Q: What does DD-r2SCANH with spin-orbit coupling give for Ga₂MgN₄Sn (space group Pc)?
A: The calculated band gap is 2.99 eV.